W4Ta7Mo5 [P-43m] was studied in PBEsol, where its formation energy per atom equals -0.14 eV atom⁻¹. A substitutional Lu impurity at the Cd site in rock-salt cadmium sulfide [Fm3̄m] (3.7% Lu) was studied in r²SCAN, where its length of lattice vector a equals 5.462 Å, its average nearest-neighbor distance at the 6-coordinate dopant site equals 2.697 Å and its volume change per atom equals 0.500 %. A (100) slab of RuMnScSi₂ [I4̄m2] (3.9 Å film) was studied in HSE06, where its theoretical band gap equals 0.00 eV. Within LDA, a neutral B interstitial in RuTiO₃ [R3̄] (40-atom cell) (remark: doubtful: a missing or small moment may come from starting with too little spin, or none) is found to have a net spin magnetic moment per cell of 0.001 μ_B and a max. atomic spin moment m_s of 0.000 μ_B. Within PBEsol, a neutral Cr vacancy (6-fold site) in CuCr5Se8 [I-4m2] (28-atom cell) is found to have an electronic density of states near the Fermi level (within about 0.4 eV) of 0.376 states/eV per atom, a spin polarization P close to the Fermi level of 79.72 %, a net spin magnetic moment per cell of 24 μ_B and a max. atomic spin moment m_s of 2.965 μ_B. A (101̄0) slab of Zn₃Cd₂MgS₆ [P31m] (17.6 Å film) was studied in r²SCAN, where its conduction band minimum below the vacuum level equals 3.73 eV. A (112̄0) slab of AuLiH₂ [R3̄m] (11.0 Å film) was studied in PBEsol, where its surface energy equals 0.44 J m⁻². A (110) slab of Al₃Ga₂Mg₂ [C2/m] (11.2 Å film) was studied in r²SCAN, where its theoretical band gap equals 0.00 eV.